When B_Al in wurtzite AlN (charge +1, spin 1/2, about Cs symmetry, nucleus: N with 1 B at 1.53 Å and 3 Al at 1.95 to 1.99 Å, 3.18 Å from the atom with the most spin) is calculated with DD-PBE0 on HSE06 geometries, the isotropic hyperfine parameter A_iso of ¹⁴N is 1.51 MHz, the dipolar hyperfine coupling T of ¹⁴N (A∥ = A_iso + 2T) is 1.16 MHz, the e²Qq/h (¹⁴N) is -1.25 MHz and the Voronoi atomic spin population ρ is 0.019 electrons.
We ran HSE06 hybrid DFT on Fe on Si's site in β-Si3N4 (space group P63/m) (charge +1, spin 5/2, about Cs symmetry, nucleus: N with 2 Si at 1.70 to 1.72 Å and 1 Fe at 1.84 Å, 1.84 Å from the atom with the most spin, mean of 2 alike) (remark: a state with opposed spins is lower; not HSE06's ground state) and found that its isotropic hyperfine parameter A_iso of ¹⁴N is 2.94 MHz, its dipolar hyperfine coupling T of ¹⁴N (A∥ = A_iso + 2T) is 1.18 MHz, its e²Qq/h (¹⁴N) is -1.16 MHz, its nuclear quadrupole coupling asymmetry η is 0.38, its Voronoi atomic spin population ρ is 0.138 electrons and its s-projected spin magnetization within the atom's PAW sphere is 0.006 electrons.
We ran r2SCAN on HSE06 geometries on a Fe_Ga-V_Ga pair in hexagonal GaN (charge -2, spin 3, about C1 symmetry, nucleus: N with 1 Fe at 1.84 Å and 2 Ga at 1.86 to 1.87 Å, 1.84 Å from the atom with the most spin) (remark: in a test radical the isotropic part was over 25% off the all-electron value) and found that its isotropic hyperfine parameter A_iso of ¹⁴N is 7.55 MHz and its dipolar hyperfine coupling T of ¹⁴N (A∥ = A_iso + 2T) is 1.17 MHz.
We ran HSE06 hybrid DFT on an Al_Si-H_i pair in sinoite (Si2N2O) (charge -1, spin 1/2, about C1 symmetry, nucleus: N with 3 Si at 1.71 to 1.74 Å, 2.55 Å from the atom with the most spin) (remark: this charge is never the stable one) and found that its isotropic hyperfine parameter A_iso of ¹⁴N is 6.19 MHz, its dipolar hyperfine coupling T of ¹⁴N (A∥ = A_iso + 2T) is 1.93 MHz, its e²Qq/h (¹⁴N) is -2.17 MHz, its nuclear quadrupole coupling asymmetry η is 0.11, its Voronoi atomic spin population ρ is 0.031 electrons and its s-projected spin magnetization within the atom's PAW sphere is 0.002 electrons.
We ran PBEsol on HSE06 geometries on C on B's site in BN (space group F-43m) (charge 0, spin 1/2, about C3v symmetry, nucleus: N with 3 B at 1.49 Å, 2.04 Å from the atom with the most spin) (remark: this charge is never the stable one) and found that its isotropic hyperfine parameter A_iso of ¹⁴N is 69.6 MHz, its dipolar hyperfine coupling T of ¹⁴N (A∥ = A_iso + 2T) is 9.28 MHz, its e²Qq/h (¹⁴N) is -0.78 MHz and its Voronoi atomic spin population ρ is 0.173 electrons.